Computed values

[DFT (r2SCAN)] orthorhombic BeAl2S4 in Pmn2_1, orthorhombic: net moment = 0.00 μB per atom
[DFT-PBE] rhombohedral V2FeB6 in R-3m, rhombohedral: net moment = 0.00 μB per atom
[DFT (r2SCAN)] monoclinic CsNbNF3 in C2/m, monoclinic: net moment = 0.00 μB per atom
[r2SCAN+rVV10] (ClO2F)(ClF) in P1: net moment = 0.00 μB per atom
[DFT-PBE] tetragonal Bi3O3ClF2 in P4/nmm, tetragonal: net moment = 0.00 μB per atom
[DFT (r2SCAN)] cubic AuInPb in F-43m, cubic: net moment = 0.00 μB per atom
[hybrid DFT (HSE06)] calcium carbide-II: net moment = 0.00 μB per atom
[DFT (r2SCAN)] tetragonal ScTiFe2Co4 in P4/mmm, tetragonal: net moment = 1.35 μB per atom
[hybrid DFT (HSE06)] NaLaTiO4 in P4/nmm: net moment = 0.00 μB per atom
[DFT (r2SCAN)] orthorhombic barium hydride in Pnma, orthorhombic: net moment = 0.00 μB per atom
[DFT (r2SCAN)] tetragonal CsSn in I4_1/a, tetragonal: net moment = 0.00 μB per atom
[DFT (r2SCAN)] TiN in Pm-3m: net moment = 0.15 μB per atom
[r2SCAN+U+rVV10] monoclinic MgMnCl4 in P2/c, monoclinic: net moment = 0.00 μB per atom
[DFT (r2SCAN)] Sc4NiAlSi4 in Pmmn: net moment = 0.00 μB per atom
[r2SCAN+rVV10] monoclinic lithium strontium vanadate in Cc, monoclinic: net moment = 0.00 μB per atom
[r2SCAN+rVV10] CuSO4·H2O in P-1: net moment = 0.00 μB per atom